## Tl2CoFeO6 (space group R3), transition: Curie
r2SCAN+U fit to orders results
mean-field Curie temperature by the fit to orders: 178 K
Curie-Weiss temperature by the fit to orders: 178 K
magnon bandwidth by the fit to orders: 37 meV
spin-wave stiffness by the fit to orders: 99 meV Å²

## CrSCl (chromium thiochloride) (space group I41md), transition: Curie
r2SCAN+rVV10 fit to orders, mean field results
mean-field Curie temperature by the fit to orders: 354 K